Computed values

Al3P2As (space group P3m1) (using the Ga3P2As cell parameters) was studied in PBEsol, where its mean nearest-neighbour (NN) spacing equals 2.371 Å and its average nearest-neighbor distance at the 4-coordinate Al site equals 2.387 Å.
Within GFN1-xTB (tight binding), NbMoS2Se2 (space group Cm) is found to have an atomic volume of 17.1 Å³ per atom.
Within PBEsol, Li2TaNbO6 (space group R-3) is found to have a Θ_D (elastic) of 610.0 K.
Within PBEsol, Pt2BeGe (space group Fm-3m) is found to have a calculated VBM–CBM gap of 0.00 eV.